DFT results

crystal, method, remark, Mo-O distance in the transition state (breaking bond) [Å], net Bader charge on the adsorbate in the transition state [e], zero-point correction to the forward barrier [eV]
Mo(CO)(NO)(ads) → Mo(CO)(ads) + NO(ads) on Mo(110), rev-vdW-DF2, the saddle has no imaginary mode on a rigid slab; an earlier saddle may be higher, 3.45, -2.25, -0.01